First-principles data

MgTaRh2 (Fm-3m) | HSE | density of states within about 0.2 eV of the Fermi level: 0.557 states/eV per atom | mean Fermi velocity: 4.137 10⁵ m/s
TaNb4Mo (Cmmm), -2% uniaxial strain along [100] | r²SCAN | density of states within about 0.2 eV of the Fermi level: 1.151 states/eV per atom | energy relative to the unstrained cell: 3.762 meV/atom | uniaxial stress, positive in tension: -3.268 GPa
V3Ni2 (I4/mmm), -1% uniaxial strain along [001] | r²SCAN+rVV10 | density of states within about 0.2 eV of the Fermi level: 0.881 states/eV per atom | energy relative to the unstrained cell: 1.245 meV/atom | uniaxial stress, positive in tension: -3.148 GPa
Ga4PNSb2 (Amm2) | HSE | density of states within about 0.2 eV of the Fermi level: 0.195 states/eV per atom | shear modulus (Hill average): 25.56 GPa | Young's modulus (Hill average): 68.56 GPa | Poisson's ratio (Hill average): 0.341 | Vickers hardness (empirical estimate): 3.860 GPa | longitudinal speed of sound in a polycrystal: 4.415 km/s
Zr2VRh (P4/mmm) | GGA-PBEsol | density of states within about 0.2 eV of the Fermi level: 1.153 states/eV per atom | mean Fermi velocity: 3.140 10⁵ m/s | shear modulus (Hill average): 42.03 GPa | Young's modulus (Hill average): 115.7 GPa | elastic constant C11: 188.7 GPa | elastic constant C12: 164.8 GPa
CuPd5As (P4/mmm) | r²SCAN | density of states within about 0.2 eV of the Fermi level: 0.462 states/eV per atom
CaMgPtGe2 (I-4m2) | WC | density of states within about 0.2 eV of the Fermi level: 0.301 states/eV per atom
RbMoTeO6 (P312) | SCAN (remark: doubtful: a missing or small moment may come from starting with too little spin, or none) | density of states within about 0.2 eV of the Fermi level: 0.203 states/eV per atom
Sc2ZrIn (P4/mmm), (001)-plane biaxial strain: +1% | r²SCAN | density of states within about 0.2 eV of the Fermi level: 0.865 states/eV per atom | mean Fermi velocity: 3.315 10⁵ m/s | energy relative to the unstrained cell: 0.905 meV/atom | mean in-plane stress, positive in tension: 0.648 GPa
LaNiAgGa (R3m) | HSE | density of states within about 0.2 eV of the Fermi level: 0.609 states/eV per atom | mean Fermi velocity: 4.356 10⁵ m/s
Cd4SnS5 (I4/mmm) | HSEsol | density of states within about 0.2 eV of the Fermi level: 0.070 states/eV per atom
CoNi2IrAl4 (Pmmm) | SOGGA | density of states within about 0.2 eV of the Fermi level: 0.451 states/eV per atom